Simulation summary

Q: What does HSE06 hybrid DFT give for LiNdGeO4 (Pbcn) (remark: 4f levels left out)?
A: The calculated energy band gap is 6.10 eV.